ordered Cd0.8Zn0.2Se0.2Te0.8 (space group R3m, rhombohedral)
functional: DFT (r2SCAN)
heat of formation: -0.59 eV atom⁻¹

Li1 Rh1 Se2 (space group R-3m, rhombohedral)
functional: DFT (r2SCAN)
heat of formation: -0.81 eV atom⁻¹

Pt4 Sc1 Y3 (space group P4/mmm, tetragonal)
functional: DFT-PBEsol
heat of formation: -1.17 eV atom⁻¹

Al3 Cu2 (space group P-3m1, trigonal), +1% strain applied along the [11-20] axis
functional: EAM (force field)
minimum optical phonon frequency ω_min at the Γ point (imaginary modes negative): 177.2 cm-1